{"compound": "amorphous HfO2 with 6.7 OH per nm²", "system": "HfCl4 adsorbed on a full inhibitor layer of CF3COOH (bound by CF3COOH + OH* → C2O2F3* + H2O; 4.2 per nm²), less one molecule per cell,, 1.19 nm² cell", "method": "transition-state theory on r2SCAN+rVV10", "remark": "not checked against measurements; one patch of a glass that a learned potential made; with estimated vibrations", "Arrhenius activation energy of molecular desorption at 250 °C [eV]": 0.80, "log10 of the pre-exponential for desorption of the adsorbed molecule without reaction, in s⁻¹, at 250 °C": 18.2, "log10[k_des,mol (s⁻¹)] at 150 °C": 8.7, "log10[k_des,mol (s⁻¹)] at 250 °C": 10.5, "log10[k_des,mol (s⁻¹)] at 350 °C": 11.8}
{"compound": "amorphous SiO2 surface bearing 4.1 OH groups per nm²", "system": "MoO2Cl2 adsorbed on a full inhibitor layer of benzotriazole (bound by benzotriazole + OH* → C6H4N3* + H2O; 2.1 per nm²), less one molecule per cell,, simulation cell cross-section 1.45 nm²", "method": "transition-state theory on ωB97M-V//r2SCAN+rVV10", "remark": "not checked against measurements; a better pose may have been missed; one patch of a glass that a learned potential made; the reference layer relaxed to a lower form; the slab has a lower form; with estimated vibrations", "Arrhenius activation energy of molecular desorption at 400 °C [eV]": 0.93, "log10[k_des,mol (s⁻¹)] at 250 °C": 8.5, "log10[k_des,mol (s⁻¹)] at 400 °C": 10.5, "log10[k_des,mol (s⁻¹)] at 550 °C": 11.8}
{"compound": "clean (110) facet of Mo", "system": "MoF6 adsorbed, simulation cell cross-section 1.12 nm²", "method": "transition-state theory on rev-vdW-DF2//r2SCAN+rVV10", "remark": "this method missed its lab check on desorption", "Arrhenius activation energy of molecular desorption at 250 °C [eV]": 2.51, "log10[k_des,mol (s⁻¹)] at 150 °C": -13.9, "log10[k_des,mol (s⁻¹)] at 250 °C": -8.1, "log10[k_des,mol (s⁻¹)] at 350 °C": -4.3, "log10[k_des,mol (s⁻¹)] at 450 °C": -1.5}
{"compound": "amorphous Al2O3 surface bearing 7.2 OH groups per nm²", "system": "Mo(CO)6 adsorbed on a full inhibitor layer of acetylacetone (enol) (bound by Hacac + OH* → C5H7O2* + H2O; 3.6 per nm²), less one molecule per cell,, simulation cell cross-section 1.11 nm²", "method": "transition-state theory on ωB97M-V//r2SCAN+rVV10", "remark": "not checked against measurements; one patch of a glass that a learned potential made; the slab has a lower form; with estimated vibrations", "Arrhenius activation energy of molecular desorption at 250 °C [eV]": 0.43, "log10[k_des,mol (s⁻¹)] at 150 °C": 11.3, "log10[k_des,mol (s⁻¹)] at 250 °C": 12.3, "log10[k_des,mol (s⁻¹)] at 350 °C": 13.0}
{"compound": "clean (110) facet of W", "system": "tetrakis(dimethylamido)zirconium adsorbed on a full inhibitor layer of (dimethylamino)trimethylsilane (bound by SiMe3(NMe2) → SiC5H14N* + ½ H2; 2.0 per nm²), less one molecule per cell,, simulation cell cross-section 1.48 nm²", "method": "transition-state theory on r2SCAN+rVV10", "remark": "not checked against measurements; with estimated vibrations", "Arrhenius activation energy of molecular desorption at 250 °C [eV]": 2.41, "log10 of the pre-exponential for desorption of the adsorbed molecule without reaction, in s⁻¹, at 250 °C": 24.1, "log10[k_des,mol (s⁻¹)] at 150 °C": -4.6, "log10[k_des,mol (s⁻¹)] at 250 °C": 0.9, "log10[k_des,mol (s⁻¹)] at 350 °C": 4.6}
{"compound": "amorphous Si3N4 with 4.3 NH2 and 4.3 NH per nm², carrying the product of RuO4 → RuO4* (with new covalent bonds)", "system": "H2 adsorbed, simulation cell cross-section 1.16 nm²", "method": "transition-state theory on optB88-vdW//r2SCAN+rVV10", "remark": "not checked against measurements; one patch of a glass that a learned potential made; the precursor's own reaction is doubtful; the slab has a lower form", "Arrhenius activation energy of molecular desorption at 250 °C [eV]": 0.02, "log10[k_des,mol (s⁻¹)] at 150 °C": 12.7, "log10[k_des,mol (s⁻¹)] at 250 °C": 12.7, "log10[k_des,mol (s⁻¹)] at 350 °C": 12.7, "log10[k_des,mol (s⁻¹)] at 450 °C": 12.7}
{"compound": "bare TiN(100)", "system": "MoO2Cl2 adsorbed on a full inhibitor layer of hexamethyldisilazane (bound by SiMe3(NHSiMe3) → Si2C6H18N* + ½ H2; 1.7 per nm²), less one molecule per cell,, 1.78 nm² cell", "method": "transition-state theory on rev-vdW-DF2//r2SCAN+rVV10", "remark": "not checked against measurements; its electronic state is in doubt; with estimated vibrations", "Arrhenius activation energy of molecular desorption at 400 °C [eV]": 4.24, "log10[k_des,mol (s⁻¹)] at 250 °C": -21.8, "log10[k_des,mol (s⁻¹)] at 400 °C": -12.7, "log10[k_des,mol (s⁻¹)] at 550 °C": -6.9}
{"compound": "bare Ru(0001)", "system": "RuO4 adsorbed on a full inhibitor layer of C6H6 (bound by C6H6 → C6H6*; 2.5 per nm²), less one molecule per cell,, 1.57 nm² cell", "method": "transition-state theory on rev-vdW-DF2//r2SCAN+rVV10", "remark": "not checked against measurements; with estimated vibrations", "Arrhenius activation energy of molecular desorption at 250 °C [eV]": 4.20, "log10[k_des,mol (s⁻¹)] at 150 °C": -32.3, "log10[k_des,mol (s⁻¹)] at 250 °C": -22.7, "log10[k_des,mol (s⁻¹)] at 350 °C": -16.3}